Computed values

We ran HSE12+SOC on Au2Cu3NiBi2 (space group No. 38) and found that its D(E) averaged from about 0.2 eV below to about 0.2 eV above EF is 0.281 states/eV per atom.